Calculated properties

Compound  Symmetry  System  Theory  Remark  Result
Al$_{6}$NbTa  C2/m, no. 12  -  PET-OMat-S (machine-learned potential)  without LO-TO splitting  ω$_{max}$(Γ) 350 cm-1
magnesium telluride (MgTe)  P6$_{3}$mc, no. 186  (10$\bar{1}$0)-oriented surface, 11.8 Å film  LAK  -  CBM depth below vacuum 3.26 eV
Ta2SiC  P4/mmm  -  PBE  -  V/N 14.2 Å³/atom
NbWS3Te  Pmm2  -  PBE+D3(BJ)  -  D(E) averaged from about 0.4 eV below to about 0.4 eV above E$_{F}$ 0.454 states/eV per atom
nickel monosilicide (NiSi)  Pmmn, no. 59  -  PBEsol  -  D(E) averaged from about 0.2 eV below to about 0.2 eV above E$_{F}$ 0.277 states/eV per atom; mean Fermi velocity ⟨v$_{F}$⟩ 5.843 10⁵ m/s
Mo$_{2}$PbCaO$_{8}$  I$\bar{4}$, no. 82  O-site Cl (ClO) (site 1 of 2), 12.5% Cl  r2SCAN  -  cell parameter a 5.498 Å; lattice constant c 12.46 Å; avg. dopant–NN distance 2.438 Å; change in cell volume per atom 11.92 %
SnSi$_{5}$C$_{6}$  P3m1, no. 156  neutral Si vacancy defect (VSi) (site 5 of 5), 36-atom cell, from the pure elements  rSCAN  doubtful: it includes the strain energy of another functional's geometry  formation enthalpy 7.27 eV
TaWS4  P-6m2  neutral S vacancy (next to 3 W), 24-atom cell, from the pure elements  LDA  doubtful: it includes the strain energy of another functional's geometry  formation enthalpy 4.15 eV
ilmenite-type ZnSnO3  R-3  -  rigid-ion Morse (force field)  -  V/N 11.2 Å³/atom
InGaSe2  P3m1  sheet, 3 layers  PBEsol+D3(BJ)  doubtful  CBM depth below vacuum 4.39 eV
PbGe  F-43m  -  PBE  -  computed energy gap 0.00 eV
Lu$_{4}$S$_{5}$O  C2, no. 5  (100)-oriented surface, 14.7 Å film  HSE06+D3(BJ)  -  computed energy gap 3.55 eV
TaNbO5  P21/m  neutral O vacancy (site 3 of 4), 28-atom cell  HSE06@PBE  -  computed largest gap near E$_{F}$ 2.481 eV; computed energy of the lowest unoccupied state relative to the highest occupied state 1.072 eV
2H-WSSe  P6$_{3}$mc, no. 186  sheet, 3 layers  rev-vdW-DF2  doubtful  CBM depth below vacuum 3.44 eV
AgSe  F$\bar{4}$3m, no. 216  (110)-oriented surface, 8.3 Å film  PBEsol  -  D(E) averaged from about 0.2 eV below to about 0.2 eV above E$_{F}$ 0.895 states/eV per atom
L12 Co$_{3}$Nb  Pm$\bar{3}$m, no. 221  -  PBE  -  D(E) averaged from about 0.4 eV below to about 0.4 eV above E$_{F}$ 1.008 states/eV per atom
AlGaP$_{2}$  R3m, no. 160  neutral P vacancy defect (VP) (next to 1 Al and 3 Ga), 28-atom cell  PBE  doubtful  M$_{tot}$ per cell 0.026 μB; maximum atom-resolved spin moment 0.002 μB
Pb$_{2}$GaHg$_{2}$Pt  R$\bar{3}$m, no. 166  (11$\bar{2}$0)-oriented surface, 7.1 Å film  SevenNet-0 (machine-learned potential)  -  surface energy γ 0.36 J/m²
Zn$_{4}$CdS$_{5}$  R3m, no. 160  (11$\bar{2}$0)-oriented surface, 5.8 Å film  PBE  -  ionization energy 5.99 eV
Bi2Sb2Se3Te2S  Cm  -  SevenNet-l3i5+D3(BJ) (machine-learned potential)  -  formation energy from the elements -0.28 eV atom⁻¹
β1-AlCu$_{3}$  -  Cu-site Pt (PtCu) (next to 4 Al and 4 Cu), 1 in 24  LDA  -  cell parameter a 5.717 Å; average bond length at the dopant site (8 nearest neighbors) 2.531 Å; change in cell volume per atom 1.238 %
Ge$_{2}$SiN$_{4}$  Pm, no. 6  neutral N vacancy defect (VN) (site 8 of 8), 42-atom cell  r2SCAN  doubtful  M$_{tot}$ per cell 1 μB
RuTiSi  Pnma, no. 62  (001)-oriented surface, 14.5 Å film  PET-OMAD-S (machine-learned potential)  -  surface energy γ 2.40 J/m²
Ga$_{4}$Na  I4/mmm, no. 139  Na-site W (WNa), 1 in 5  PW91  -  D(E) averaged from about 0.4 eV below to about 0.4 eV above E$_{F}$ 0.329 states/eV per atom
MoTiN$_{2}$  P$\bar{6}$m2, no. 187  neutral N vacancy defect (VN), 36-atom cell  LDA  -  D(E) averaged from about 0.4 eV below to about 0.4 eV above E$_{F}$ 0.422 states/eV per atom
C49 HfSi2  Cmcm  (001) surface, 3.7 Å film  PBE  -  surface energy γ 1.59 J/m²
TiGe$_{2}$O$_{6}$  C2, no. 5  -  r2SCAN  doubtful  hole effective mass m$_{h}$* harmonically averaged over directions 4.044 m_0
PtIr  C2/m, no. 12  -  MACE-MPA-0 (machine-learned potential)  -  V/N 14.9 Å³/atom
SnSiO$_{4}$  I4$_{1}$/amd, no. 141  (110)-oriented surface, 7.0 Å film  HSE06@PBE  -  ionization energy 9.23 eV
Sc$_{3}$Y$_{2}$N$_{5}$  I4/mmm, no. 139  (110)-oriented surface, 9.3 Å film  r2SCAN  -  ionization energy 3.32 eV
PbBrI  R3m, no. 160  -  LDA  -  V/N 35.9 Å³/atom
Pb$_{4}$S$_{2}$SeTe  C2/m, no. 12  (100)-oriented surface, 14.1 Å film  PBEsol  -  surface energy γ 0.47 J/m²